Simulation summary

## monoclinic HfO2 in P21/c, zirconium-vacancy pair (ZrHf–VO), charge +2, on the O site with 3 Hf at 2.04 to 2.14 Å
r²SCAN results
remark: such values missed their lab check, which had only other elements; the frozen core may make Hf's shifts 10 to 20% too large
initial-state Hf 4f binding-energy shift from the perfect crystal (one atom 2.8 Å from the defect's centre): 0.48 eV
initial-state Hf 4f binding-energy shift from the perfect crystal (one atom 3.3 Å from the defect's centre): 0.52 eV
initial-state Hf 4f binding-energy shift from the perfect crystal (one atom 4.4 Å from the defect's centre): 0.22 eV